Simulation summary

tetragonal Ta2Mn4GeSi (No. 123), cell parameters taken from V2Mn4GeSi by DFT-HSE06 → N(E) within ~0.2 eV of EF 0.553 states/eV per atom, G_VRH 150.6 GPa, modulus of elasticity (Hill average) 401.4 GPa, single-crystal elastic constant C11 640.4 GPa, single-crystal elastic constant C12 285.8 GPa, single-crystal elastic constant C13 264.6 GPa